Simulation summary

* gas-phase dissociative ionization e⁻ + PhNMe2 → C8H10N (SMILES [CH2]N(C)c1ccccc1) + H⁺ + 2 e⁻, parent molecule: N,N-dimethylaniline: B2GP-PLYP-D3(BJ)//ωB97X-D3(BJ) (remark: this method's mean absolute error is over its lab check's limit) thermochemical threshold energy at 0 K 17.33 eV
* H-doped SnO₂ (P42/mnm, 3.12% of O sites substituted, 1.7×10²¹ cm⁻³), periodic neutral impurities, r2SCAN lattice of the undoped host, spin-orbit coupling neglected: LAK on r2SCAN geometries (remark: the same calculation in HSE06 missed its lab check) optical effective mass along c (undoped host with as many electrons in rigid bands) 0.397 m_e, optical effective mass perpendicular to c (undoped host with as many electrons in rigid bands) 0.489 m_e
* Au₂PbP₂ (space group Cmcm), structure optimized with r2SCAN, axes chosen so that b > c > a: HSE06 + Boltzmann transport with a constant mean free path (remark: the same calculation in r2SCAN missed its lab check) ordinary weak-field Hall coefficient at 295 K (negative if electron-like) (field along a) 2.32 ×10⁻¹⁰ m³/C, ordinary weak-field Hall coefficient at 295 K (negative if electron-like) (field along b) 0.135 ×10⁻¹⁰ m³/C, ordinary weak-field Hall coefficient at 295 K (negative if electron-like) (field along c) 1.10 ×10⁻¹⁰ m³/C, ordinary weak-field Hall coefficient at 295 K (negative if electron-like) (averaged over directions) 1.19 ×10⁻¹⁰ m³/C
* Si (space group Fd3̄m), ordered Sn-for-Si substitution (1 per 16 Si sites), charge-neutral Si₁₅Sn cell with F4̄3m symmetry, under [111] uniaxial tensile stress, remaining stresses zero: r²SCAN transverse strain (along [1-10], at 15% tensile strain) -1.6 %, transverse strain (along [1-10], at 17.5% tensile strain) -1.8 %, transverse strain (along [1-10], at 20% tensile strain) -2.0 %, transverse strain (along [1-10], at 22.5% tensile strain) -2.1 %
* AlN(101̄0) passivated with one NH₂ group on every outermost Al and one H atom on every outermost N, band of the antisymmetric N-H stretch of weakly hydrogen-bonded NH2 bonded to Al (2 modes per cell) at the reacting site before the step N-H* + SiMe3(NMe2) → N-SiMe3* + HNMe2, 0.9 nm² surface cell: rev-vdW-DF2 harmonic wavenumber (intensity-weighted mean) 3444 cm-1
* gas-phase reaction Cu(OEt) → CuH + MeCHO: transition-state theory on r2SCAN-D4//PBE0-D3(BJ) (remark: not checked against measurements) log10 of the high-pressure rate constant in s⁻¹ (200 °C) 1.9, log10 of the high-pressure rate constant in s⁻¹ (300 °C) 3.9, log10 of the high-pressure rate constant in s⁻¹ (400 °C) 5.3
* 4-formula-unit SrTiO₃ perovskite supercell with 3 Ba substituted for Sr, lowest arrangement found, (110) film clamped to the lattice of SrRuO3, space group Pmm2, pseudocubic axes a ≤ b, single domain at 0 K and fixed strain: PBEsol (remark: the same calculation in r2SCAN+rVV10 missed its lab check; for one orientation of the dopants; the cell is polar, so this may be a frozen ferroelectric's response; omits the quantum motion that keeps real SrTiO3 non-polar) lowest principal static permittivity 51.3, middle principal static permittivity 69.3, highest principal static permittivity 249
* GaSb (space group F4̄3m), Mn substituting for Ga at the (111) coherent twin boundary, rotational twin, charge state -1: r²SCAN magnetic moment of Mn (on the site nearest the fault plane) 4.42 μB, magnetic moment of Mn (far from the fault) 4.41 μB
* clean (110) surface of molybdenum, C atom (bonded to H, 2 C and Co; one of 5 alike) of intact adsorbed CoCp2, θ = 0.89 nm⁻²: r2SCAN ΔSCF on r2SCAN+rVV10 geometries (remark: not checked against measurements; partly dissociated, with a bond stretched by over 18%) core-level C 1s binding-energy shift (relative to C bonded to 4 H in gaseous CH4, after adding the adsorbate-free surface's work function) -1.87 eV, initial-state part of the C 1s shift (relative to C bonded to 4 H in gaseous CH4, after adding the adsorbate-free surface's work function) 2.37 eV, final-state (screening) part of the C 1s shift (relative to C bonded to 4 H in gaseous CH4, after adding the adsorbate-free surface's work function) -4.24 eV
* isolated neutral Na–Sc atom pair, pair energy minus the sum of the isolated-atom energies, lowest state found: scalar-relativistic CCSD(T) (remark: not checked against measurements) interaction energy (1.5 Å apart) 9.480 eV, interaction energy (1.6 Å apart) 6.711 eV, interaction energy (1.8 Å apart) 3.638 eV, interaction energy (2 Å apart) 2.142 eV, interaction energy (2.2 Å apart) 1.317 eV, interaction energy (2.4 Å apart) 0.840 eV
* aqueous-phase reaction between HF and Si(OH)₂(NHSiH₃)₂ forming SiH₃(NH₂) and SiF(OH)₂(NHSiH₃), undissociated species, c = 1 mol/L, pure H2O as implicit solvent only: ωB97M-V/C-PCM//B3LYP-D4 (remark: checked against only a few measurements) Gibbs energy of reaction at 25 °C -73.4 kJ/mol
* a-InGaZnO₄, O atom (bonded to 3 In and 1 Zn; to 3 In without the defect; 3.97 Å from the defect) at interstitial H (charge +1; as a hydroxyl; nearest metals Ga at 2.4 Å, Zn at 2.4 Å, Zn at 2.5 Å, Zn at 2.8 Å and Ga at 2.9 Å): r²SCAN (remark: such values missed their lab check; a learned potential made the glass) quadrupole coupling C_Q of ¹⁷O 3.18 MHz, field-gradient asymmetry η 0.43